Simulation summary

Within DFT (PBEsol), tetragonal Ni2RuTi2Si5 (I4mm, tetragonal) (I4mm-type order, 56% pairs of dissimilar atoms) is found to have a formation energy of -0.51 eV per atom. Within DFT (r2SCAN), tetragonal ZnNa2SiTe4 (I-4, tetragonal) is found to have a formation energy of -0.62 eV per atom. Within DFT-LDA, tetragonal MnMgSi (P4/nmm, tetragonal) (remark: doubtful: it includes the strain energy of another functional's geometry) is found to have a formation energy of -0.16 eV per atom. As measured, NbS2 (phase not stated) has a formation enthalpy of -356 kJ/mol (298.15 K). hexagonal NbS2 (P-6m2, hexagonal) was studied in SCAN+rVV10 (remark: doubtful: it includes the strain energy of another functional's geometry), where its formation energy equals -1.24 eV per atom.